{"formula": "Al₅Ni₃Pt₂", "sg": "No. 12", "case": "+3% biaxial strain parallel to (001)", "xc": "DFT-r2SCAN", "distance from nickel to the furthest atom in its first coordination sphere [angstrom]": 3.097, "εzz (z normal to the (001) plane) [%]": -2.178}
{"formula": "Ca2HfBiO6", "sg": "R3", "case": "+3% uniaxial strain along [1-100], other dimensions held", "xc": "DFT-r2SCAN", "average nearest-neighbour interatomic distance [angstrom]": 2.158, "d_min(Ca–first shell) [angstrom]": 2.346, "distance from calcium to the furthest atom in its first coordination sphere [angstrom]": 2.506}
{"formula": "Ru₂Bi₃ScO₉", "sg": "No. 12", "case": "P = 15 GPa", "xc": "DFT-HSE06", "electronic DOS in a window of about ±0.4 eV centered on the Fermi energy [states/eV per atom]": 0.077, "DOS spin polarization near EF [%]": -68.34, "maximum site-projected spin moment [μ_B]": 0.693}
{"formula": "Nb2CN", "sg": "P-3m1", "xc": "rev-vdW-DF2", "electronic DOS in a window of about ±0.4 eV centered on the Fermi energy [states/eV per atom]": 0.401}
{"formula": "Li₆Si", "sg": "No. 166", "xc": "DFT-PBEsol", "formation energy from the elements [eV atom⁻¹]": -0.16}
{"formula": "SrO₂", "sg": "No. 139", "case": "+2% [100] uniaxial strain, lateral dimensions fixed", "xc": "DFT-HSE06", "calculated VBM–CBM gap [eV]": 4.51}
{"formula": "TaFeNi₂O₆", "sg": "No. 146", "xc": "LAK", "remark": "doubtful: it includes the strain energy of another functional's geometry", "formation energy from the elements [eV atom⁻¹]": -2.18}
{"formula": "Bi₂AuPt", "sg": "No. 164", "xc": "PET-OMat-S (machine-learned potential)", "average volume per atom [Å³/atom]": 25.2}
{"formula": "Cu₄Zr₆ScY", "sg": "No. 107", "xc": "DFT-HSE06", "formation energy from the elements [eV atom⁻¹]": -0.09}
{"formula": "SrRbCl₃", "sg": "No. 148", "xc": "DFT-HSE06", "remark": "doubtful", "hole eff. mass (directional harmonic avg.) [m_e]": 2.277}
{"formula": "AuNaO₂", "sg": "No. 63", "xc": "AM05", "hole eff. mass (directional harmonic avg.) [m_e]": 2.058}
{"formula": "Cu4Zr2Te5S", "sg": "Cm", "case": "+1.5% biaxial strain in the (001) plane", "xc": "DFT-PBEsol", "ΔE vs. the undeformed cell [meV per atom]": 3.044, "mean in-plane stress (negative in compression) [GPa]": 1.413}
{"formula": "Sb₂Se₃S", "sg": "No. 8", "xc": "HSE06+D3", "lattice constant a [angstrom]": 16.05, "length of lattice vector b [angstrom]": 4.009, "unit-cell parameter c [angstrom]": 12.22, "density [g/cc]": 5.284, "average nearest-neighbour interatomic distance [angstrom]": 2.456, "∠(a, c) of the conventional cell [degrees]": 125.0}
{"formula": "PdTi₂Sb₃", "sg": "No. 115", "xc": "DFT-PBEsol", "K0 [GPa]": 113}
{"formula": "ZnBe₄S₅", "sg": "No. 119", "xc": "PET-OMat-S+D3(BJ) (machine-learned potential)", "lowest optical phonon frequency at Γ (imaginary shown as negative) [cm⁻¹]": 93.07}
{"formula": "In₅PSb₄", "sg": "No. 65", "case": "P = 3 GPa", "xc": "CHGNet 0.3.0 (machine-learned potential)", "remark": "doubtful: it relaxed to a cell whose proportions differ from the given one's by over 8%", "average volume per atom [Å³/atom]": 25.3}
{"formula": "Zr₂HfGaN₄", "sg": "No. 10", "xc": "DFT-PBEsol", "electronic DOS in a window of about ±0.2 eV centered on the Fermi energy [states/eV per atom]": 0.308, "GH [GPa]": 123.8, "polycrystalline Young's modulus (Hill) [GPa]": 318.1, "Voigt-Reuss-Hill Poisson ratio ν_VRH": 0.285, "longitudinal wave speed cL in a polycrystal [km s⁻¹]": 6.769, "S-wave velocity of the polycrystalline material [km s⁻¹]": 3.711}
{"formula": "PtN₂O₂", "sg": "No. 166", "case": "[11̄00] axis strained uniaxially by -2.4%", "xc": "r2SCAN+D3(BJ)", "remark": "doubtful: two programs disagree under rev-vdW-DF2", "unit-cell parameter c [angstrom]": 23.78}
{"formula": "Si₃GeC₄", "sg": "No. 38", "xc": "vdW-DF3-opt2", "average volume per atom [Å³/atom]": 11.3}
{"formula": "GaCo₄Sc₅", "sg": "No. 123", "case": "[100] axis strained uniaxially by +2.4%", "xc": "SevenNet-l3i5 (machine-learned potential)", "average volume per atom [Å³/atom]": 16.2}
{"formula": "LiLuRhSb", "sg": "F-43m", "xc": "DFT-PBEsol", "average electron effective mass [m_e]": 0.35}
{"formula": "WLuN₃", "sg": "No. 161", "xc": "DFT-PBEsol", "lowest optical phonon frequency at Γ (imaginary shown as negative) [cm⁻¹]": 107.0, "⟨ε∞⟩": 13.29, "direction-averaged n(0)": 3.645}
{"formula": "In₄CrMgSe₈", "sg": "No. 160", "xc": "SCAN+rVV10", "net magnetization [μ_B/atom]": 0.26}
{"formula": "VCaRbI₂Cl₄", "sg": "No. 5", "case": "spins antiparallel between neighbouring (010) planes", "xc": "DFT-HSE06", "calculated VBM–CBM gap [eV]": 2.59}